First-principles data

Within r2SCAN, Ca₃Zn₂In₂ (space group Cmmm) is found to have an optical absorption per unit volume of a small spherical particle in water between 400 and 700 nm of 28 μm²/μm³ and an optical absorption per unit volume of a small spherical particle in water between 700 and 1350 nm of 4.6 μm²/μm³.
Within r2SCAN, Sc₃RuGa₂ (space group P4/mmm) is found to have an optical absorption per unit volume of a small spherical particle in water between 400 and 700 nm of 12 μm²/μm³ and an optical absorption per unit volume of a small spherical particle in water between 700 and 1350 nm of 3.4 μm²/μm³.
Within r2SCAN, ZrTiAsP (space group P-6m2) is found to have an optical absorption per unit volume of a small spherical particle in water between 400 and 700 nm of 14 μm²/μm³ and an optical absorption per unit volume of a small spherical particle in water between 700 and 1350 nm of 5.7 μm²/μm³.
Ba₂ZnSn (space group P2₁/m) was studied in r2SCAN, where its optical absorption per unit volume of a small spherical particle in water between 400 and 700 nm equals 21 μm²/μm³ and its optical absorption per unit volume of a small spherical particle in water between 700 and 1350 nm equals 5.7 μm²/μm³.
Ba₂ZnIn₃Ga₄ (space group P4̄m2) was studied in r2SCAN, where its optical absorption per unit volume of a small spherical particle in water between 400 and 700 nm equals 12 μm²/μm³ and its optical absorption per unit volume of a small spherical particle in water between 700 and 1350 nm equals 5.5 μm²/μm³.
ScIr3B4 (space group P63/m) was studied in r2SCAN, where its optical absorption per unit volume of a small spherical particle in water between 400 and 700 nm equals 8.0 μm²/μm³ and its optical absorption per unit volume of a small spherical particle in water between 700 and 1350 nm equals 3.0 μm²/μm³.
In3Ga4Sn4 (space group Amm2) was studied in r2SCAN, where its optical absorption per unit volume of a small spherical particle in water between 400 and 700 nm equals 3.8 μm²/μm³ and its optical absorption per unit volume of a small spherical particle in water between 700 and 1350 nm equals 0.97 μm²/μm³.
Within r2SCAN, BaCu₂In₅ (space group Immm) is found to have an optical absorption per unit volume of a small spherical particle in water between 400 and 700 nm of 12 μm²/μm³ and an optical absorption per unit volume of a small spherical particle in water between 700 and 1350 nm of 3.2 μm²/μm³.